DFT results

crystal & case & functional & remark & result \\
\hline
amorphous oxide with a metal composition of In:Ga:Zn = 1:2:1 & O atom (neighbours Ga at 1.86 Å (which has 4 O), Zn at 1.96 Å (4 O), Ga at 2.02 Å (5 O), In at 2.46 Å (5 O); 2.75 Å from the defect) at an O vacancy holding one H (charge -1; as H on metal; the missing O was bonded to 1 In and 2 Ga; nearest metals Ga at 1.9 Å, In at 2.0 Å, Ga at 2.5 Å, Zn at 2.7 Å and In at 3.1 Å) & LAK on r2SCAN geometries & such values missed their lab check; a learned potential made the glass; metals trap two of the electrons, and in HSE06 such forms are almost never as stable as charge +1; includes a lasting rearrangement of the glass & oxygen-17 quadrupolar coupling C_Q 2.42 MHz; asymmetry η_Q of the quadrupole coupling tensor 0.63 \\
amorphous In-Ga-Zn oxide (In:Ga:Zn = 1:4:1) & O atom (bonded to 3 Ga and 1 Zn; 2.83 Å from the defect) at an O vacancy holding one H (charge -1; as H on metal; the missing O was bonded to 1 In, 1 Ga and 1 Zn; nearest metals Zn at 2.2 Å, Ga at 2.2 Å, In at 2.5 Å, Ga at 2.8 Å and Zn at 3.1 Å) & HSE06 on r2SCAN geometries & such values missed their lab check; a learned potential made the glass; it may ionize in a larger cell; metals trap two of the electrons, and in HSE06 such forms are almost never as stable as charge +1; the sign means little, as η is near 1 & oxygen-17 quadrupolar coupling C_Q 3.22 MHz \\
amorphous In-Zn-O with In:Zn = 5:1 & O atom (bonded to 3 In at 2.06 to 2.17 Å), no defects, quench #5 & LAK on r2SCAN geometries & such values missed their lab check; a learned potential made the glass & oxygen-17 quadrupolar coupling C_Q 5.01 MHz \\
amorphous In-Ga-Zn oxide (In:Ga:Zn = 3:1:1) & O atom (bonded to 1 In and 2 Ga; 3.29 Å from the defect) at an O vacancy holding two H (charge 0; as two H on metals; the missing O was bonded to 2 In and 1 Ga; nearest metals In at 1.8 Å, Ga at 2.0 Å, In at 2.9 Å, Zn at 3.1 Å and In at 3.3 Å) & HSE06 on r2SCAN geometries & such values missed their lab check; a learned potential made the glass; includes a lasting rearrangement of the glass & oxygen-17 quadrupolar coupling C_Q 5.07 MHz \\
amorphous In-Ga-Zn oxide (In:Ga:Zn = 4:1:1) & O atom (bonded to 2 In, 1 Ga and 1 Zn at 1.84 to 2.52 Å), defect-free, quenched sample 5 & r2SCAN with semicore states & such values missed their lab check; a learned potential made the glass & oxygen-17 quadrupolar coupling C_Q -3.20 MHz \\
amorphous In-Ga-Zn oxide (In:Ga:Zn = 1:3:6) & O atom (neighbours Ga at 1.84 Å (which has 4 O), Zn at 1.87 Å (4 O), Ga at 1.95 Å (3 O); 3.39 Å from the defect) at an O vacancy holding one H (charge -1; as H on metal; the missing O was bonded to 1 Ga and 3 Zn; nearest metals Zn at 1.9 Å, Zn at 2.0 Å, Ga at 2.1 Å, Zn at 2.7 Å and Ga at 2.8 Å) & r2SCAN & such values missed their lab check; a learned potential made the glass; metals trap two of the electrons, and in HSE06 such forms are almost never as stable as charge +1 & oxygen-17 quadrupolar coupling C_Q 4.84 MHz; asymmetry η_Q of the quadrupole coupling tensor 0.38 \\
amorphous In-Ga-O with In:Ga = 1:2 & O atom (bonded to 3 Ga; 2.33 Å from the defect) at an O vacancy holding one H (charge -1; as H on metal; the missing O was bonded to 2 Ga; nearest metals Ga at 1.4 Å, Ga at 1.7 Å, Ga at 2.6 Å, In at 2.9 Å and In at 3.5 Å) & r2SCAN & such values missed their lab check; a learned potential made the glass; metals trap two of the electrons, and in HSE06 such forms are almost never as stable as charge +1 & oxygen-17 quadrupolar coupling C_Q 4.38 MHz; asymmetry η_Q of the quadrupole coupling tensor 0.50 \\
amorphous oxide with a metal composition of In:Ga:Zn = 2:3:1 & O atom (bonded to 1 In and 2 Ga; 2.94 Å from the defect) at interstitial H (charge -1; as a hydroxyl; nearest metals Zn at 2.4 Å, Ga at 2.6 Å, In at 2.7 Å, In at 2.8 Å and Ga at 3.0 Å) & LAK on r2SCAN geometries & such values missed their lab check; a learned potential made the glass; it may ionize in a larger cell; metals trap two of the electrons, and in HSE06 such forms are almost never as stable as charge +1 & oxygen-17 quadrupolar coupling C_Q 5.97 MHz \\
amorphous In-Ga-O with In:Ga = 1:1 & O atom (bonded to 3 In and 1 Ga at 1.96 to 2.25 Å), no defects, quench #7 & LAK on r2SCAN geometries & such values missed their lab check; a learned potential made the glass & oxygen-17 quadrupolar coupling C_Q -1.68 MHz \\
amorphous oxide with a metal composition of In:Ga:Zn = 5:1:3 & O atom (bonded to 3 In and 1 Zn; 3.37 Å from the defect) at an O vacancy holding one H (charge -1; as H on metal; the missing O was bonded to 3 In and 1 Zn; nearest metals In at 1.6 Å, In at 2.0 Å, Zn at 2.1 Å, In at 2.7 Å and In at 3.4 Å) & LAK on r2SCAN geometries & such values missed their lab check; a learned potential made the glass; it may ionize in a larger cell; metals trap two of the electrons, and in HSE06 such forms are almost never as stable as charge +1 & oxygen-17 quadrupolar coupling C_Q -1.77 MHz \\
amorphous oxide with a metal composition of In:Ga:Zn = 1:1:2 & O atom (bonded to 1 In, 1 Ga and 1 Zn; 3.91 Å from the defect) at an O vacancy with one H 4.8 Å away (charge -1; as H on metal; the missing O was bonded to 1 In and 2 Zn; the metals nearest to the vacant site are In at 1.4 Å, Zn at 2.0 Å, Zn at 2.5 Å, Zn at 3.1 Å and Zn at 3.3 Å) & r2SCAN & such values missed their lab check; a learned potential made the glass; metals trap two of the electrons, and in HSE06 such forms are almost never as stable as charge +1 & oxygen-17 quadrupolar coupling C_Q 5.42 MHz; asymmetry η_Q of the quadrupole coupling tensor 0.28 \\
amorphous In-Zn-O with In:Zn = 1:3 & O atom (bonded to 1 In and 3 Zn at 1.92 to 2.13 Å), no defects, quench #7 & LAK on r2SCAN geometries & such values missed their lab check; a learned potential made the glass & oxygen-17 quadrupolar coupling C_Q -1.80 MHz \\
amorphous In-Ga-O with In:Ga = 2:1 & O atom (bonded to 2 In and 1 Ga; 3.83 Å from the defect) at interstitial H (charge +1; as a hydroxyl; nearest metals Ga at 2.5 Å, In at 2.7 Å, In at 2.8 Å, Ga at 3.1 Å and In at 3.1 Å) & HSE06 on r2SCAN geometries & such values missed their lab check; a learned potential made the glass; includes a lasting rearrangement of the glass & oxygen-17 quadrupolar coupling C_Q 4.78 MHz \\
amorphous Ga-Zn oxide (Ga:Zn = 2:1) & O atom (bonded to 3 Ga; 2.65 Å from the defect) at interstitial H (charge -1; as H on metal; nearest metals Ga at 1.6 Å, Ga at 2.0 Å, Ga at 2.5 Å, Ga at 3.1 Å and Zn at 3.4 Å) & LAK on r2SCAN geometries & such values missed their lab check; a learned potential made the glass; usually not the lowest form at this charge & oxygen-17 quadrupolar coupling C_Q 5.47 MHz \\
amorphous In-Ga-Zn oxide (In:Ga:Zn = 5:1:6) & O atom (of a hydroxyl; neighbours Zn at 1.99 Å (which has 5 O), Zn at 2.05 Å (4 O); H at 0.969 Å; 0.97 Å from the defect) at interstitial H (charge -1; as a hydroxyl; nearest metals Zn at 2.3 Å, Zn at 2.4 Å, Zn at 2.5 Å, In at 2.5 Å and Zn at 2.8 Å) & r2SCAN & such values missed their lab check; a learned potential made the glass; it may ionize in a larger cell; metals trap two of the electrons, and in HSE06 such forms are almost never as stable as charge +1 & oxygen-17 quadrupolar coupling C_Q -6.39 MHz; asymmetry η_Q of the quadrupole coupling tensor 0.63 \\
amorphous In-Zn-O with In:Zn = 2:1 & O atom (bonded to 1 In and 3 Zn; 2.64 Å from the defect) at two interstitial H from a split H2 (charge 0; as one H on metal and a hydroxyl; the metals nearest to either H are Zn at 1.7 Å, In at 2.1 Å, In at 2.6 Å, In at 2.8 Å and In at 2.9 Å) & HSE06 on r2SCAN geometries & such values missed their lab check; a learned potential made the glass & oxygen-17 quadrupolar coupling C_Q -1.44 MHz \\